{"formula": "F6 Li2 Sn1(001) slab", "sg": "P42/mnm, No. 136", "case": "terminated by LiF2 over SnF2", "xc": "r2SCAN meta-GGA", "surface energy [J/m2]": 0.31}